{"formula": "chalcopyrite copper aluminium disulphide", "xc": "r²SCAN, without spin-orbit coupling, over all directions", "electron effective mass [mₑ]": 0.40, "experiment": "electron mass 0.12 m_e (single crystal, exciton reflectivity analysis)"}
{"formula": "La3MgAlS7", "sg": "P63", "xc": "r²SCAN", "electron effective mass [mₑ]": 1.15}
{"formula": "Sc2(CN2)3", "sg": "R-3c", "xc": "r²SCAN, without spin-orbit coupling, over all directions", "electron effective mass [mₑ]": 2.13}
{"formula": "KLiSi2O5", "sg": "P21", "xc": "r²SCAN+rVV10", "electron effective mass [mₑ]": 0.51}
{"formula": "Mg7SiN6", "sg": "Ibam", "xc": "r²SCAN, without spin-orbit coupling, over all directions", "electron effective mass [mₑ]": 0.29}
{"formula": "wurtzite-stannite copper cadmium germanium sulfide", "sg": "Pmn21", "xc": "r²SCAN", "electron effective mass [mₑ]": 0.19}
{"formula": "Sc2Ti2O7", "sg": "Fd-3m", "xc": "r²SCAN+rVV10", "electron effective mass [mₑ]": 1.44}
{"formula": "CaGa2Sb2O7", "sg": "R32", "xc": "HSE06 with spin-orbit coupling where it matters, over all directions", "electron effective mass [mₑ]": 0.90}
{"formula": "CuCd2GaTe4", "sg": "I-42m", "xc": "r²SCAN+rVV10", "electron effective mass [mₑ]": 0.09}
{"formula": "YAl3N4", "sg": "Cm", "xc": "r²SCAN, over all directions", "electron effective mass [mₑ]": 0.30}
{"formula": "Li2CdSiO4", "sg": "Pmn21", "xc": "r²SCAN", "electron effective mass [mₑ]": 0.44}
{"formula": "In3TaO7", "sg": "P-1", "xc": "HSE06 with spin-orbit coupling where it matters, over all directions", "electron effective mass [mₑ]": 0.32}
{"formula": "Ba3Al2P4", "sg": "Pnma", "xc": "r²SCAN, without spin-orbit coupling, over all directions", "electron effective mass [mₑ]": 1.05}
{"formula": "Mg2ZnS3", "sg": "Cmc21", "xc": "r²SCAN+rVV10, without spin-orbit coupling, over all directions", "electron effective mass [mₑ]": 0.26}
{"formula": "Cu2CdSnTe4", "sg": "I-42m", "xc": "r²SCAN+rVV10", "electron effective mass [mₑ]": 0.18}
{"formula": "Ba2SrUO6", "sg": "R-3", "xc": "HSE06 with spin-orbit coupling where it matters, over all directions", "remark": "or more", "electron effective mass [mₑ]": 50.00}
{"formula": "SrCu2GeS4", "sg": "P3221", "xc": "r²SCAN, without spin-orbit coupling, over all directions", "electron effective mass [mₑ]": 0.66}
{"formula": "Mg2TeO5", "sg": "C2/c", "xc": "HSE06 with spin-orbit coupling where it matters, over all directions", "electron effective mass [mₑ]": 0.46}
{"formula": "Y3InO6", "sg": "R-3", "xc": "HSE06 with spin-orbit coupling where it matters, over all directions", "electron effective mass [mₑ]": 0.47}
{"formula": "CuIn2PS2", "sg": "Cm", "xc": "r²SCAN", "electron effective mass [mₑ]": 0.10}
{"formula": "n = 3 Ruddlesden–Popper Sr4Ti3O10", "xc": "r²SCAN, without spin-orbit coupling, over all directions", "electron effective mass [mₑ]": 0.68}
{"formula": "Y3WO7", "sg": "C2221", "xc": "HSE06 with spin-orbit coupling where it matters, over all directions", "remark": "without spin-orbit coupling", "electron effective mass [mₑ]": 1.02}
{"formula": "SrSiN2", "sg": "P21/c", "xc": "HSE06 with spin-orbit coupling where it matters, over all directions", "electron effective mass [mₑ]": 0.43}
{"formula": "Ca2GeO4", "sg": "Fd-3m", "xc": "r²SCAN+rVV10", "electron effective mass [mₑ]": 0.44}
{"formula": "ordered In1.5Al0.5O3", "sg": "R-3", "xc": "HSE06 with spin-orbit coupling where it matters, over all directions", "electron effective mass [mₑ]": 0.27}
{"formula": "Zn2Ga2O5", "sg": "R3m", "xc": "HSE06 with spin-orbit coupling where it matters, over all directions", "electron effective mass [mₑ]": 0.26}
{"formula": "HgGeN2", "sg": "Pna21", "xc": "HSE06 with spin-orbit coupling where it matters, over all directions", "electron effective mass [mₑ]": 0.14}
{"formula": "praseodymium orthogallate", "sg": "Pnma", "xc": "HSE06 with spin-orbit coupling where it matters, over all directions", "remark": "without spin-orbit coupling", "electron effective mass [mₑ]": 0.44}
{"formula": "Sr2FeSbO6", "sg": "C2/m", "xc": "r²SCAN+rVV10", "electron effective mass [mₑ]": 5.16}
{"formula": "LiNbO3-type ZnSnO3", "sg": "R3c", "xc": "HSE06 with spin-orbit coupling where it matters, over all directions", "electron effective mass [mₑ]": 0.24}
{"formula": "lunar caustic", "sg": "R3m", "xc": "HSE06 with spin-orbit coupling where it matters, over all directions", "electron effective mass [mₑ]": 0.97}
{"formula": "CuHg2AlS4", "sg": "I-4", "xc": "r²SCAN, without spin-orbit coupling, over all directions", "electron effective mass [mₑ]": 0.13}